Computed values

crystal, space group, case, theory, result
hexagonal TeAsCl, P63mc, "ε_[1-100] = +2.4%, uniaxial", PET-MAD-S 1.6+D3(BJ) (machine-learned potential), average volume per atom 27.0 Å³ per atom
ZnAlPSe, R3m, +0.8% biaxial strain in the (0001) plane, r2SCAN meta-GGA, average volume per atom 21.7 Å³ per atom
orthorhombic Cs2Ag2TiS4, C222, -, HSE06 hybrid DFT, effective mass of electrons 0.72 m₀
CsLiHgSe2, I-4m2, -, PET-OMat-S+D3(BJ) (machine-learned potential), elastic modulus C44 13.28 GPa; ν (Hill average) 0.269; longitudinal wave speed cL in a polycrystal 2.665 km s⁻¹; polycrystalline transverse sound velocity 1.498 km s⁻¹; θD from the mean sound velocity 163.7 K